Simulation summary

Crystal & Functional & Remark & Activation energy relative to the separately adsorbed reactants [eV] \\
\hline
surface reaction Zn(C2H5)(ads) + RhCl3(ads) → Zn(C2H5)Cl(ads) + RhCl2(ads) on Rh(111) & rev-vdW-DF2 & this method missed its lab check; only an estimate, as no saddle converged; a reactant or product has no intact minimum & 0.02 \\
*CH$_3$C(CH)CC(CH$_2$)CH$_3$ + *O → *CH$_3$C(CH)CC(CH)CH$_3$ + *OH on Ru(10$\bar{1}$1) & r²SCAN+rVV10//rev-vdW-DF2 & the same calculation in rev-vdW-DF2 missed its lab check & 1.62 \\